{"formula": "the reaction Ti(N(CH3)2)2Cl2* → Ti(N(CH3)2)Cl2* + N(CH3)2* on Si/Ti-terminated C54-TiSi2(131) (axes a < b < c)", "xc": "harmonic transition-state theory on RPBE//rev-vdW-DF2", "remark": "it probably has a faster way to split", "log10(k_1/s⁻¹), forward step, T = 200 °C": 8.0, "log10(k_1/s⁻¹), forward step, T = 300 °C": 8.8, "log10(k_1/s⁻¹), forward step, T = 400 °C": 9.4, "base-10 logarithm of the per-site reverse rate constant in s⁻¹ at 300 °C and unit coverages": -5.6, "log10 γ at 300 °C, γ = reaction probability per gas-surface collision": -5.3}
{"formula": "reaction NiCp(NO)* → Ni(Cp)* + NO* on Al/Ni-terminated NiAl(110) precovered with 6.4 CH3 per nm²", "case": "in-plane cell area 0.94 nm²", "xc": "harmonic transition-state theory on RPBE//rev-vdW-DF2", "remark": "the saddle has no imaginary mode on a rigid slab; may be too fast, as any rise to the separated fragments isn't counted; the reactant is unbound in this method, so this means little", "log10(k_1/s⁻¹), forward step, T = 200 °C": 3.9, "log10(k_1/s⁻¹), forward step, T = 300 °C": 5.5, "log10(k_1/s⁻¹), forward step, T = 400 °C": 6.6}
{"formula": "dissociation of adsorbed SiHCH3 to adsorbed SiCH3 and H on Sc/Si-terminated ScSi(010) (unit cell with c < a < b)", "xc": "harmonic transition-state theory on optB88-vdW//rev-vdW-DF2", "remark": "the same calculation in rev-vdW-DF2 missed its lab check on barriers", "log10(k_1/s⁻¹), forward step, T = 200 °C": 8.4, "log10(k_1/s⁻¹), forward step, T = 300 °C": 9.2, "log10(k_1/s⁻¹), forward step, T = 400 °C": 9.7, "base-10 logarithm of the per-site reverse rate constant in s⁻¹ at 300 °C and unit coverages": 7.6}
{"formula": "reaction TaCp(NH)* → TaCpN* + H* on N-terminated ε-TaN(10-11)", "xc": "harmonic transition-state theory on optB88-vdW//rev-vdW-DF2", "remark": "the same calculation in rev-vdW-DF2 missed its lab check on barriers; the barrier may be too low, as DFT didn't follow the whole path", "log10(k_1/s⁻¹), forward step, T = 200 °C": 6.5, "log10(k_1/s⁻¹), forward step, T = 300 °C": 7.7, "log10(k_1/s⁻¹), forward step, T = 400 °C": 8.5, "base-10 logarithm of the per-site reverse rate constant in s⁻¹ at 300 °C and unit coverages": 0.6}